DFT results

According to PET-OMAD-S (machine-learned potential), the AuCu3-type YIn₃ (111) surface [Pm-3m] (t_film = 5.3 Å) has a surface energy σ of 0.8 J m⁻².
According to revPBE, the NiCuSi (110) surface [F-43m] (t_film = 7.6 Å) has a surface energy σ of 1.3 J m⁻².
At the MACE-MPA-0 (machine-learned potential) level, the ε-TaN (10-10) surface [P-62m] (t_film = 15.1 Å) shows a surface energy σ of 2.7 J m⁻².
At the LDA level, the anti-NiAs-type NbN (10-10) surface (t_film = 10.2 Å) shows a surface energy σ of 2.8 J m⁻².